Simulation summary

chlorine-assisted abstraction N2H4* + Cl* → NH2NH* + HCl* on Ru(0001) precovered with 6.9 Cl per nm² (1.02 nm² cell) was studied in rev-vdW-DF2 (remark: this method missed its lab check on clean surfaces' barriers; the barrier may be too high, as the path starts above the reactants' lowest state), where its ΔE‡ from the separately adsorbed reactants equals 1.51 eV.
Within rev-vdW-DF2, the surface reaction MoHO2Cl(ads) + H(ads) → MoO2Cl(ads) + H2(ads) on Mo(110) (remark: this method missed its lab check) is found to have a ΔE‡ from the separately adsorbed reactants of 1.24 eV.